Computed values

ZnMg5O6 [No. 65] by MACE-MPA-0+D3(BJ) (machine-learned potential) => E_f -2.73 eV/atom
gallium [No. 166], (0001) slab, 12.3 Å film by r²SCAN => avg. NN distance rNN 2.617 Å, separation of the film's two opposite outermost atomic planes 10.44 Å, minimum distance between any two atoms 2.446 Å
Ga4C3 [No. 166], neutral V(C) center (6-fold site), 28-atom cell by PBE => average outward movement of the atoms coordinating the defect site -0.046 Å, maximum atomic displacement in the host lattice 0.064 Å
Sn4Ag4AuCu7 [No. 215] by optB88-vdW => D(E) averaged from about 0.4 eV below to about 0.4 eV above EF 0.230 states/eV per atom
Ba3SrBi2 [Immm], (100) surface, 5.3 Å film by PBEsol => EA 0.77 eV
GaCo2As [No. 4], (001) slab, 4.7 Å film by PBE => surface formation energy 1.07 J/m²
ZnBeO2 [No. 122], (110) slab, 9.0 Å film by PBEsol => VBM depth below vacuum 6.39 eV
NbTiZrN3 [No. 44] by SevenNet-0 (machine-learned potential) => bulk elastic modulus 282 GPa
NiSi2 [Fm-3m], (111) surface, 12.6 Å film by PET-OMat-S (machine-learned potential) => surface formation energy 1.11 J/m²
ordered AlSb0.5P0.5 [No. 115] by PBEsol => D_calc 3.503 g/cc, avg. NN distance rNN 2.472 Å, mean bond length at the Sb site for 4-fold coordination 2.612 Å, mean bond length at the P site for 4-fold coordination 2.425 Å
PtNiO4 [C2/m], sheet, 1 layer by vdW-DF-C09 (remark: doubtful: it includes the strain energy of another functional's geometry) => E_f -0.67 eV/atom
ordered MoS0.5Se1.5 [No. 156], neutral V(Se) center (site 2 of 3), 24-atom cell by PBE+D3(BJ) => average outward movement of the atoms coordinating the defect site -0.048 Å, maximum atomic displacement in the host lattice 0.059 Å
GeSiCSn [No. 156], (11-20) slab, 5.6 Å film by PBEsol => avg. NN distance rNN 2.045 Å, separation of the film's two opposite outermost atomic planes 4.669 Å, minimum distance between any two atoms 1.771 Å
2H-NbLiS2, (10-10) slab, 14.4 Å film by PBEsol => avg. NN distance rNN 2.459 Å, separation of the film's two opposite outermost atomic planes 13.54 Å, minimum distance between any two atoms 2.396 Å
calcium plumbate [No. 55], (010) slab, 9.7 Å film by PBEsol => surface formation energy 1.10 J/m²
WMoSeS3 [P3m1] by PBE+D3(BJ) => D_calc 7.026 g/cc, avg. NN distance rNN 2.425 Å, lattice parameter along the a axis 3.181 Å, lattice parameter c 12.27 Å, mean bond length at the Se site for 3-fold coordination 2.518 Å, mean bond length at the S site for 3-fold coordination 2.408 Å